amorphous InGaZnO4 (cooled at 3 K/ps), In atom (neighbours O at 2.08, 2.08, 2.15 and 2.20 Å; H at 1.82 Å; nearest metal In at 3.17 Å; 1.82 Å from the defect) at interstitial H (charge -1; as H on metal; nearest metals In at 1.8 Å, Ga at 2.7 Å, Zn at 2.9 Å, Ga at 2.9 Å and In at 2.9 Å); HSE06 ΔSCF on r²SCAN geometries (remark: not checked against measurements; a learned potential made the glass; usually not the lowest form at this charge; includes a lasting rearrangement of the glass; without the cell's charged background, about 0.2 eV higher per unit of positive charge); In 3d core-level binding energy shift relative to the In average in the defect-free film: -0.29 eV